{"compound": "NaLiNpBr₆", "space_group": "P3̄1c, #163", "method": "r2SCAN+rVV10", "basal-plane hole effective mass [m_0]": 31, "m*h,∥c [m_0]": 24}
{"compound": "CsAlF₄", "space_group": "P6̄2m, #189", "method": "DFT (r2SCAN)", "electron DOS effective mass [m_0]": 0.57, "300 K effective density of conduction-band states NC [cm⁻³]": 1.1e+19, "CB1–CB2 separation [eV]": 0.74, "hole effective mass [m_0]": 25, "DOS effective mass m*_DOS (holes) [m_0]": 21, "effective density of states for holes at T = 300 K [cm⁻³]": 2.5e+21}
{"compound": "ordered W₀.₅Mo₀.₅SeS", "space_group": "P6̄m2, #187", "method": "r2SCAN+rVV10 shifted to the HSE06 gap", "zero-frequency electronic refractive index": 3.48, "high-frequency dielectric constant": 12.1, "refractive index at 589 nm": 4.52, "zero-frequency electronic birefringence Δn(0)": 0.741, "optical birefringence at 589 nm": 1.830, "threshold energy for direct absorption of 1 per micrometer [eV]": 2.01}
{"compound": "C₁₅H₁₃FN₂S", "space_group": "P1̄, #2", "method": "r2SCAN+rVV10", "effective mass of electrons [m_0]": 7.20}